{"compound": "GaN(10-10) fully covered with Ga–NH2 and N–H groups (one adsorbate per top-layer Ga or N)", "system": "band of the twist of NH2 bonded to Ga and Hf (mixed with the rock of NH2 bonded to Ga; one mode per cell) at the reacting site after the step N-H* + HfCl4 → N-HfCl3* + HCl, 1.0 nm² cell", "method": "DFT (PBEsol)", "remark": "the product may have lower forms", "harmonic wavenumber [cm-1]": 895}
{"compound": "clean (111)-oriented Cu2O surface", "system": "surface Cu atom (bonded to O, and to O of the adsorbate; 0.6 Å below the adsorbate-free surface's top heavy atom) beside reacted MeSO3H (split into CH3O3S (on Cu) and H (on O)), coverage 0.81 per nm²", "method": "r2SCAN ΔSCF on r2SCAN+rVV10 geometries", "remark": "its lab check passed, but had no case like this; another termination may be more stable; the surface is metastable, as it has a lower form; includes a rearrangement of the slab; other products may be lower; less sure for a transition metal in a compound", "core-level Cu 2p3/2 binding-energy shift (relative to the substrate's own line) [eV]": 0.21, "initial-state part of the Cu 2p3/2 shift (relative to the substrate's own line) [eV]": -0.14, "final-state (screening) part of the Cu 2p3/2 shift (relative to the substrate's own line) [eV]": 0.35}